Compound	Space group	System	measured	Theory	Remark	Result
AuGaO3	C2/c	-	-	PBE	-	average volume per atom 12.7 Å³ per atom
w-boron nitride	-	-	Debye temperature = 1400 K (wurtzite, 300 K)	revPBE+D3(BJ)	-	θ_D from elastic constants 1936 K
EuIr2As2	P3_221	-	-	PBE+U	-	maximum local spin moment 6.720 Bohr magnetons
HfTa2NbO8	Imm2	-3% uniaxial strain along [010]	-	r2SCAN	-	lattice constant a 6.788 Å; unit-cell parameter b 6.731 Å; c-axis length 6.197 Å; ρ 8.930 g/cm^3; average distance from each atom to its closest neighbor 1.995 Å; d_min(Ta–first shell) 1.923 Å
K2PdBr4	P4/mmm	-	-	PBEsol	doubtful	low-frequency dielectric constant 5.8
ScBiSb2Te6	-	two-dimensional (2D) nanosheet	-	HSE06	-	calculated E_g (direct) 1.538 eV
MoRu2Ir2Al4	P3m1	+3% uniaxial strain along [0001], other dimensions held	-	r2SCAN	-	average distance from each atom to its closest neighbor 2.508 Å; d_min(Mo–first shell) 2.508 Å; longest Mo–X distance (X = first-shell neighbor) 2.723 Å
ZrGe2SiO8	C2	-3% biaxial strain in the (001) plane	-	PBEsol	-	ΔE vs. the undeformed cell 2.806 meV atom⁻¹; average in-plane stress (tensile positive) -0.568 GPa
MgZnGeO4	Imma	+1% uniaxial strain along [100]	-	rigid-ion Morse (force field)	-	average volume per atom 10.4 Å³ per atom
Ga5AsSb4	R3m	-	-	PET-MAD-S 1.6 (machine-learned potential)	-	G_VRH 31.84 GPa; VRH-averaged elastic modulus E 79.30 GPa; second-order elastic constant C11 98.89 GPa; second-order elastic constant C12 31.00 GPa; second-order elastic constant C13 24.58 GPa; second-order elastic constant C33 109.2 GPa
CaSnO2	P4mm	-	-	PET-OMat-S (machine-learned potential)	-	second-order elastic constant C44 1.14 GPa
Si5C3Ge2	Imm2	-	-	GFN1-xTB (tight binding)	doubtful: it relaxed to a cell whose proportions differ from the given one's by over 8%	average volume per atom 15.7 Å³ per atom